Calculated properties

At the TASK level, O vacancy with added N near the amorphous SiO₂/amorphous InGaZnO₄ interface (0.8 Å into the amorphous InGaZnO4 from interface 1) (remark: one site in one model; the same calculation in HSE06 missed its lab check) shows a transition level above valence band of amorphous InGaZnO4 (0/-1) of 1.35 eV.

At the hybrid DFT (HSE06) level, O vacancy with added H near the amorphous Al₂O₃/amorphous InGaZnO₄ interface (2.0 Å into the amorphous Al2O3 from interface 1) (remark: one site in one model; a metastable level; the passivant doesn't stay bonded at the defect; its depth differs with its charge; this method missed its lab check) shows a transition level above valence band of amorphous InGaZnO4 (+2/+1) of 1.87 eV.